pristine Cu(100), surface Cu atom (bonded to 8 Cu, and to N of the adsorbate; 0.2 Å above the adsorbate-free surface's top heavy atom; one of 2 alike) beside the adsorbed product of the step SiMe3(NMe2) → SiMe3* + NMe2*, coverage = 0.99/nm2
functional: r²SCAN ΔSCF on r²SCAN+rVV10 geometries
remark: its lab check passed, but had no case like this; the product may have lower forms
copper 2p3/2 electron binding energy below the Fermi level after calibration against a single experimental peak: 932.38 eV
XPS chemical shift of Cu 2p3/2 from the substrate component: -0.43 eV
Cu 2p3/2 XPS shift due to initial-state effects, measured from the substrate's own peak: -0.40 eV
relaxation contribution to the Cu 2p3/2 chemical shift with respect to the substrate peak: -0.03 eV